Task: estimate the DFT (PBEsol) result for Zn<sub>2</sub>STe [R3m] (-1.5% [0001] uniaxial strain, lateral dimensions fixed).
Answer: mean electron mass 0.12 m_e

Q: What does optB86b-vdW give for BeCdSSe [P3m1] (biaxial ε<sub>∥</sub> = -2.25%, (0001) plane)?
A: The mean electron mass is 0.13 m_e.

Task: estimate the DFT (PBE) result for zinc-blende CdTe [F-43m] (-1% biaxial strain in the (110) plane).
Answer: mean electron mass 0.06 m_e
Experiment gives unstrained CdTe (F-43m) an electron mass of 0.11 m_e (298 K).

Q: What does DFT (PBEsol) give for cubic perovskite CsCdF3 [Pm-3m]?
A: The mean electron mass is 0.40 m_e.